CoNi2Ag (space group R-3m) by r2SCAN meta-GGA → DOS near EF (about ±0.2 eV) 0.979 states/eV per atom, mean Fermi speed 3.709 10⁵ m/s, electron spin polarization in an energy window around EF -71.07 %, max. atomic spin moment ms 2.059 μ_B
SrPt3P (space group P4mm, no. 99) by HSE06 hybrid DFT → incompressibility 134 GPa